Simulation summary

| crystal | system | theory | remark | gas-phase electronic contribution to the activation free energy at 25 °C [kJ/mol] | continuum solvation contribution to the Gibbs energy of activation at 25 °C [kJ/mol] | vibrational zero-point term in the activation Gibbs energy at T = 25 °C [kJ/mol] | ΔH_therm contribution to ΔG‡(25 °C) [kJ/mol] | entropy correction (-TΔS) to the Gibbs activation energy at 25 °C [kJ/mol] |
|---|---|---|---|---|---|---|---|---|
| cleavage of the Si–Si bond in the Si cluster model Si(SiH₃)(OH)₂-SiH₃ by HF in water | associative attack at 1 molar etchant, with 3 more water molecules included explicitly | ωB97M-V/SMD//B3LYP-D4 | this method missed its lab check | 23.0 | -13.9 | 9.3 | -2.0 | 54.4 |
| wet chemical oxidation of the Si-Ge bond in SiGe (cluster model SiH₂(OH)-Ge(GeH₃)₃) by aqueous H₂O₂ | multistep oxidation in 1 M etchant with 3 extra explicit solvent waters | ωB97M-V/SMD//B3LYP-D4 | this method missed its lab check; ωB97M-V's barriers for Ge and SiGe are far above those from measured etch rates | -39.0 | 63.7 | 3.9 | -2.4 | 60.7 |
| H₂SO₄-mediated Si–O bond scission in the SiO₂ model cluster SiF₃-OSiH₃ in water | associative reaction path, 1 M etchant as a preformed complex, 3 added explicit waters | ωB97M-V/SMD//B3LYP-D4 | this method missed its lab check | -29.7 | 33.2 | 6.0 | -0.3 | 56.5 |
| aqueous Ga-N bond-breaking reaction between HCl and the [Ga(OH)₃-NH₂]⁻ cluster model of GaN in caustic solution | route starting with metal binding of the new group, in 1 M pre-associated etchant with 3 extra explicit solvent waters | ωB97M-V/SMD//B3LYP-D4 | this method missed its lab check; the metal has fewer neighbors than in many solids, so may react far more easily than its film; the metal may hold too few waters; ωB97M-V's barriers on metals are below measured ones | 30.4 | 0.9 | -3.4 | -2.0 | 4.9 |
| oxidation by H₂O₂(aq) combined with H₃O⁺ of the gallium-phosphorus bond in the Ga(OH)₂(H₂O)-PH₂ cluster used to model GaP | stepwise oxidation by 1 molar preassociated etchant with 3 added explicit waters | ωB97M-V/SMD//B3LYP-D4 | this method missed its lab check; probably too high, as this functional overestimates saddles with a long O-O bond; the metal has fewer neighbors than in many solids, so may react far more easily than its film; the metal may hold too few waters; ωB97M-V's barriers on metals are below measured ones | 65.0 | 56.4 | -11.0 | 1.4 | -2.6 |
| Si–N bond-breaking reaction between HF₂⁻ and a cluster mimicking silicon nitride (SiF₃-NH₂) under aqueous conditions | associative attack at 1 molar etchant, with 3 more water molecules included explicitly | ωB97M-V/SMD//B3LYP-D4 | this method missed its lab check; another path, with a much lower barrier, may be taken instead; ωB97M-V's Si-N barriers are far below those from measured etch rates | 29.4 | 33.3 | -10.4 | 3.2 | -8.2 |
| aqueous Ge–H oxidation of germanium, modeled as a GeH₂(GeH₃)-H cluster, with H₂O₂ as the oxidant | +3 explicit H2O, 1 M etchant, 1-step oxidation | ωB97M-V/SMD//B3LYP-D4 | this method missed its lab check; B3LYP-D4 and ωB97M-V disagree, so the saddle may be misplaced; probably too high, as this functional overestimates saddles with a long O-O bond; ωB97M-V's barriers for Ge and SiGe are far above those from measured etch rates | 96.2 | 30.3 | -6.0 | 0.6 | 47.1 |
| HF-mediated Si–N bond cleavage in the Si(NH₂)(OH)₂-NH₂ cluster model of SiN_x in water | associative attack at 1 molar etchant, with 3 more water molecules included explicitly | ωB97M-V/SMD//B3LYP-D4 | this method missed its lab check; ωB97M-V's Si-N barriers are far below those from measured etch rates | 52.0 | -29.0 | -0.3 | -0.8 | 2.1 |
| H₂O₂-mediated Y–O bond scission in the Y₂O₃ model cluster Y(OH)F(H₂O)-OY(OH)₂(H₂O) in water without cleavage of the etchant's O–O bond | 3 additional explicit water molecules, 1 M etchant, pathway in which the metal first binds the incoming group | ωB97M-V/SMD//B3LYP-D4 | this method missed its lab check; the metal has fewer neighbors than in many solids, so may react far more easily than its film; the metal may hold too few waters; ωB97M-V's barriers on metals are below measured ones; forms with a further bridge, which can be much lower, were left out | 48.2 | -3.2 | -4.8 | -2.4 | 4.2 |
| Si-N bond-breaking reaction in wet etching of silicon nitride by aqueous F⁻ (cluster model SiF₃-NH₂) | associative attack at 1 molar etchant, with 3 more water molecules included explicitly | ωB97M-V/SMD//B3LYP-D4 | this method missed its lab check; rough, as its top isn't a saddle; ωB97M-V's Si-N barriers are far below those from measured etch rates | -75.7 | 49.0 | 11.2 | -1.2 | 55.8 |
| aqueous cleavage of the B-N bond of B(OH)2-NHB(NH2)2 (a cluster model of boron nitride) by OH⁻ | associative attack at 1 molar etchant, with 3 more water molecules included explicitly | ωB97M-V/SMD//B3LYP-D4 | this method missed its lab check | -51.6 | 42.0 | 11.2 | -6.1 | 66.8 |
| Hf–N bond-breaking reaction of Hf(OH)₃-NHHf(OH)₃ (a cluster representing an oxidized hafnium nitride surface) with F⁻ in water | 3 additional explicit water molecules, 1 M etchant, pathway in which the metal first binds the incoming group | ωB97M-V/SMD//B3LYP-D4 | this method missed its lab check; the metal has fewer neighbors than in many solids, so may react far more easily than its film; the metal may hold too few waters; ωB97M-V's barriers on metals are below measured ones; forms with a further bridge, which can be much lower, were left out | 65.2 | 15.5 | 4.4 | -2.9 | 4.8 |
| breaking of the Ta-O bond in a cluster model of Ta₂O₅, TaO(OH)₂-OTaO(OH)₂, on reaction with HF₂⁻ in the aqueous phase | 3 additional explicit water molecules, 1 M etchant, pathway in which the metal first binds the incoming group | ωB97M-V/SMD//B3LYP-D4 | this method missed its lab check; rough, as its top isn't a saddle; the metal has fewer neighbors than in many solids, so may react far more easily than its film; the metal may hold too few waters; ωB97M-V's barriers on metals are below measured ones; forms with a further bridge, which can be much lower, were left out | 147.1 | -60.3 | 1.3 | -1.9 | 1.1 |
| aqueous cleavage of the Si-O bond of SiF2-O in the ring SiF2O(SiH2O)3 (a cluster model of SiO2) by HF2⁻ | associative attack at 1 molar etchant, with 3 more water molecules included explicitly | ωB97M-V/SMD//B3LYP-D4 | this method missed its lab check | 73.9 | -48.8 | -4.0 | -2.9 | 5.9 |
| reaction of NH₂OH, via its O atom, with the SiO₂ cluster model Si(OH)F₂-OSiH₃ that breaks the Si–O bond in aqueous solution | associative attack at 1 molar etchant, with 3 more water molecules included explicitly | ωB97M-V/SMD//B3LYP-D4 | this method missed its lab check | 117.7 | -51.3 | -9.8 | -5.3 | 12.7 |
| aqueous cleavage of the Si-O bond of Si(CH3)(OH)2-OSiH3 (a cluster model of a low-k organosilicate) by water (helped by NH4⁺) | associative attack at 1 molar etchant, with 3 more water molecules included explicitly | ωB97M-V/SMD//B3LYP-D4 | this method missed its lab check | 36.4 | 2.0 | 10.5 | -9.9 | 74.6 |
| aqueous cleavage of the Si-Si bond of SiH(OH)-SiH2 in the ring SiH(OH)(SiH2)3 (a cluster model of amorphous silicon) by water | 3 additional explicit water molecules, pure water, direct pathway without an adduct | ωB97M-V/SMD//B3LYP-D4 | this method missed its lab check | 65.7 | -45.0 | 0.8 | 0.2 | 41.3 |
| H₃PO₄-mediated Ge–Si bond hydrolysis in Ge(SiH₃)(OH)₂–SiH₃ (SiGe cluster model) in water | direct reaction in 1 M etchant without forming an adduct, 3 extra explicit solvent waters | ωB97M-V/SMD//B3LYP-D4 | this method missed its lab check; a lower path may exist; ωB97M-V's barriers for Ge and SiGe are far above those from measured etch rates | 178.1 | -72.5 | 7.6 | -5.6 | 67.0 |
| the aqueous cleavage of the Si-Br bond of SiH3-Br by HF2⁻ | 3 further explicit waters, etchant at 1 mol/L, associative path | ωB97M-V/SMD//B3LYP-D4 | this method missed its lab check; rough, as its top isn't a saddle | -37.7 | 23.7 | 2.5 | 5.4 | 34.7 |
| aqueous cleavage of the Si-O bond of Si(OH)2-O in the ring Si(OH)2O(SiH2O)3 (a cluster model of SiO2) by HF2⁻ | associative attack at 1 molar etchant, with 3 more water molecules included explicitly | ωB97M-V/SMD//B3LYP-D4 | this method missed its lab check | -114.7 | 78.6 | 15.0 | -2.5 | 62.3 |
| breaking of the Si-O bond in a cluster model of SiO₂, Si(OH)₂F-OSiH₃, on reaction with H₂PO₄⁻ in the aqueous phase | associative attack at 1 molar etchant, with 3 more water molecules included explicitly | ωB97M-V/SMD//B3LYP-D4 | this method missed its lab check | -117.9 | 94.0 | 10.5 | -2.9 | 60.8 |
| the aqueous oxidation of the Ge-H bond of Ge(SiH3)2(OH)-H (a cluster model of SiGe) by peracetic acid | 3 further explicit waters, etchant at 1 mol/L, one-step oxidation | ωB97M-V/SMD//B3LYP-D4 | this method missed its lab check; B3LYP-D4 and ωB97M-V disagree, so the saddle may be misplaced; probably too high, as this functional overestimates saddles with a long O-O bond; ωB97M-V's barriers for Ge and SiGe are far above those from measured etch rates | 81.3 | -2.6 | -2.8 | 1.5 | 49.2 |
| the aqueous cleavage of the Si-N bond of Si(NH2)3-NHCH3 (a cluster model of SiCN) by water | 3 further explicit waters, in pure water, associative path | ωB97M-V/SMD//B3LYP-D4 | this method missed its lab check; ωB97M-V's Si-N barriers are far below those from measured etch rates | 44.5 | -32.9 | 8.5 | -1.1 | 44.2 |
| the aqueous cleavage of the Si-N bond of Si(NHSiH3)(NH2)2-NHSiH3 (a cluster model of silicon nitride) by water | 3 further explicit waters, in pure water, associative path | ωB97M-V/SMD//B3LYP-D4 | this method missed its lab check; ωB97M-V's Si-N barriers are far below those from measured etch rates | 37.3 | -6.8 | 5.2 | -1.6 | 47.4 |
| aqueous cleavage of the Si-H bond of Si(OSiH3)(SiH3)2-H (a cluster model of silicon's native oxide) by F⁻ | associative attack at 1 molar etchant, with 3 more water molecules included explicitly | ωB97M-V/SMD//B3LYP-D4 | this method missed its lab check | -33.5 | 63.0 | -1.1 | -3.1 | 63.2 |
| cleavage of the Ga–O bond in the Ga(OH)₂(H₂O)–OSn(OH)₃ cluster (a model of In, Ga, Zn or Sn oxide, e.g. IGZO or ITO) by aqueous HCl | route starting with metal binding of the new group, in 1 M pre-associated etchant with 3 extra explicit solvent waters | ωB97M-V/SMD//B3LYP-D4 | this method missed its lab check; the vibrations don't confirm a saddle; the metal has fewer neighbors than in many solids, so may react far more easily than its film; the metal may hold too few waters; ωB97M-V's barriers on metals are below measured ones; forms with a further bridge, which can be much lower, were left out | 80.7 | -48.9 | -9.2 | -0.4 | 0.4 |
| aqueous cleavage of the Ga-O bond of [Ga(OH)3-OSi(OH)3]⁻ (a cluster model of a silicate of Ga) by F⁻ | 3 additional explicit water molecules, 1 M etchant, pathway in which the metal first binds the incoming group | ωB97M-V/SMD//B3LYP-D4 | this method missed its lab check; continuum solvation is poor at so high a charge; the metal has fewer neighbors than in many solids, so may react far more easily than its film; the metal may hold too few waters; ωB97M-V's barriers on metals are below measured ones; forms with a further bridge, which can be much lower, were left out | 169.5 | -192.4 | 16.0 | -7.4 | 73.5 |
| the aqueous oxidation of the Si-Si bond of Si(SiH3)F2-SiH3 (a cluster model of silicon) by Br2 | 3 further explicit waters, etchant at 1 mol/L, one-step oxidation | ωB97M-V/SMD//B3LYP-D4 | this method missed its lab check | -17.7 | 31.8 | 5.8 | -1.6 | 58.5 |
| the aqueous cleavage of the Ge-Si bond of Ge(OSiH3)(SiH3)2-SiH3 (a cluster model of SiGe under its native oxide) by OH⁻ | 3 further explicit waters, etchant at 1 mol/L, associative path | ωB97M-V/SMD//B3LYP-D4 | this method missed its lab check; rough, as its top isn't a saddle; ωB97M-V's barriers for Ge and SiGe are far above those from measured etch rates | 19.0 | 20.0 | 5.8 | 2.9 | 46.3 |
| F⁻-assisted reaction Si(OH)₂F-OSi(OH)₃ + H2O (aq, Si-O cleavage, SiO₂ cluster model) | associative attack at 1 molar etchant, with 3 more water molecules included explicitly | ωB97M-V/SMD//B3LYP-D4 | this method missed its lab check | 66.7 | -18.3 | 2.1 | -2.8 | 6.5 |
| wet-etch step in which aqueous HF₂⁻ breaks the Si-H bond of the silicon model cluster SiH(SiH₃)₂-H | no further explicit waters, etchant at 1 mol/L, associative path | ωB97M-V/SMD//B3LYP-D4 | this method missed its lab check; with so few waters the separated reactants lie too high, so the etchant seems too reactive | -62.6 | 98.6 | 4.2 | 2.5 | 32.4 |
| aqueous cleavage of the Si-O bond of Si(C(CH3)3)(OH)2-OSiH3 (a cluster model of a low-k film or a silane's monolayer) by F⁻ | associative attack at 1 molar etchant, with 3 more water molecules included explicitly | ωB97M-V/SMD//B3LYP-D4 | this method missed its lab check | -79.8 | 78.8 | 18.5 | -6.9 | 72.8 |